First-principles data

| formula | space group | theory | Debye temperature from elastic wave velocities [K] |
|---|---|---|---|
| Nb8Ir | Fmmm | PBEsol | 343.1 |
| trigonal MgAcReO6 | P312 | PBEsol | 346.4 |
| orthorhombic VIr2Al8 | Immm | PBEsol | 512.6 |
| tetragonal TaIr2RuSi2 | I4mm | r2SCAN | 421.6 |
| orthorhombic BaGa2Se4 | Cccm | PBEsol | 195.4 |
| SrMg2In6 | Immm | PBEsol | 182.1 |
| monoclinic Ba3Ag2Sn2 | C2/m | PBEsol | 155.3 |
| Ti3RhIr8 | P2/m | PBEsol | 438.1 |
| rhombohedral Hf3Nb3SnSi | R-3 | MACE-MPA-0 (machine-learned potential) | 316.3 |
| orthorhombic KCd2F5 | Immm | PBEsol | 280.8 |
| orthorhombic ordered Cd0.25Hg0.75S0.5Se0.5 | Amm2 | Stillinger-Weber (force field) | 204.5 |
| monoclinic ordered InP0.4As0.4Sb0.2 | Cm | PBEsol | 245.7 |
| orthorhombic ordered Ir4Mg2.5Cd0.5Si | Amm2 | MACE-MPA-0 (machine-learned potential) | 332.5 |
| monoclinic Co5Ni4Ag3 | Cm | EAM (force field) | 288.6 |
| rhombohedral ScIn3Si4O14 | R-3m | r2SCAN | 719.8 |
| trigonal AlB3P2As2 | P3m1 | PBEsol | 561.6 |
| Y5Sc3As4P4 | C2/m | r2SCAN | 422.7 |
| monoclinic Hg6TeSSe4 | Cm | r2SCAN | 141.4 |
| PdGa3Sn | P21/m | PBEsol | 215.6 |
| tetragonal Cs2NiCl5 | I4mm | SOGGA | 141.8 |
| cubic Sc4P3N | Pm-3m | PET-OMat-S (machine-learned potential) | 564.3 |
| CsMgKTe2 | C2/m | PBEsol | 121.1 |
| monoclinic ordered MgTe0.5S0.5 | Cm | HSE06 | 249.2 |
| orthorhombic CuBiSF2 | Cmcm | PBEsol | 193.9 |
| orthorhombic MoPt2Ge3 | Pmc21 | PBEsol | 348.3 |
| rhombohedral Ca4Ag2AuBi | R-3m | PBEsol | 198.3 |
| monoclinic Ta3MoN4 | P2/m | r2SCAN | 585.6 |
| orthorhombic Ti6V6Cr2Cu | Fmmm | MACE-MPA-0 (machine-learned potential) | 301.1 |
| tetragonal ordered Ba0.25Sr0.5Ca0.25O | P4/mmm | PBEsol | 420.3 |
| orthorhombic ordered In0.4Ga0.6P0.2As0.8 | Imm2 | PBEsol | 300.8 |
| hexagonal Sc3Zn4Sn2 | P-62m | PBEsol | 357.5 |
| tetragonal VRh2Ga | P4/mmm | PBEsol | 455.8 |